Crystal  Case  Functional  Remark  Result
clean Ge(001)-(2×1) apart from the reaction site  reaction AsH2* → AsH* + H* (decomposition of an adsorbed fragment; the group's H moves to a surface Ge atom that is bonded to its site, and its As atom bonds to a surface Ge atom that is bonded to its site) at neighbouring atoms of two dimers in one row (Ge-AsH2 and Ge-H), 2.56 nm² cell  RPBE//r2SCAN+rVV10  not checked against measurements  energy of the products relative to the reactants -0.04 eV; E_rxn to the product, at the best site located -0.37 eV
elementary step Si3H8* + Br* → SiH3SiH2SiH2* + HBr* on HfSi(210) with Si termination (b < c < a setting)  -  RPBE//rev-vdW-DF2  not checked against measurements; an adsorbate has partly split  reaction energy E_rxn, non-interacting separate adsorbates 1.12 eV
clean GaP(110) slab  etch step (*P)2(*PH)GaF → the surface without it + GaF(g) (GaF leaving; once the site has reacted with 1 HF), 1.25 nm² cell  HSE06-D3(BJ)//r2SCAN+rVV10  not checked against measurements; it's only for a move to another site  energy of reaction to the adsorbed products, desorption energy not included 2.03 eV
reaction Hf(cyclo[CCHCHCHCH])Cp(NH)Cl* → HfCp(NH)Cl* + cyclo[CCHCHCHCH]* on Hf/N-terminated HfN(100)  -  rev-vdW-DF2  this method puts whole depositions too far uphill  reaction energy E_rxn, non-interacting separate adsorbates 0.30 eV
SiIOH* → OH* + SiI* on Si-terminated Mo5Si3(110)  -  RPBE//rev-vdW-DF2  not checked against measurements  reaction energy E_rxn, non-interacting separate adsorbates 0.18 eV
reaction of adsorbed cyclo[C(CHCHO)CHCHCHCH] with adsorbed O to adsorbed cyclo[C(CHCO)CHCHCHCH] and OH on Rh(100)  -  rev-vdW-DF2  not checked against measurements  reaction energy E_rxn, non-interacting separate adsorbates -0.06 eV
the reaction Zr(C2H4)F3* → ZrF3* + C2H4* on Al-terminated D023-ZrAl3(110)  -  rev-vdW-DF2  this method puts whole depositions too far uphill  reaction energy E_rxn, non-interacting separate adsorbates 0.58 eV
ε-TaN(10-11) surface reaction Ta(CH3O)5(NH)(ad) + H(ad) → Ta(CH3O)4(NH)(ad) + CH3OH(ad) (N termination)  -  RPBE//rev-vdW-DF2  this method puts whole depositions too far uphill  reaction energy E_rxn, non-interacting separate adsorbates 0.41 eV